GaLaSi (I4₁md) by r2SCAN meta-GGA -> D_calc 5.83 g/cm³, formation energy ΔEcp relative to the most competing phases -14 meV per atom, cohesion energy 4.62 eV atom⁻¹, density of states at the Fermi level 0.27 per eV per atom
SrCu2P4 (I4/mmm) by DFT (PBE) -> magnetic moment 0.00 Bohr magnetons per atom
AgGaS₂ (C222), temperature: 300 by Boltzmann equation in PET-MAD, on a structure that the potential relaxed and DFT didn't -> average κL at room temperature (MLIP, BTE) 0.78 W/m·K, highest principal lattice thermal conductivity at room temperature from the Peierls–Boltzmann equation with a machine-learned force field 0.96 W/m·K, lattice thermal conductivity along the least conductive direction at room temperature (BTE, machine-learned potential) 0.66 W/m·K, max/min LTC anisotropy at room temperature (MLIP-BTE) 1.45, κL,avg (300 K, isotopically pure, BTE, MLIP) 0.79 W/m·K, average phonon linewidth-to-frequency ratio at room temperature from the Boltzmann transport equation with a machine-learned interatomic potential 3.9 %; vs observed: AgGaS2 (chalcopyrite, I-42d): thermal conductivity 0.015 W/(cm K)
RhTe₂Zr₆ (P6̄2m) by r2SCAN meta-GGA -> atomic volume 21.7 Å³/atom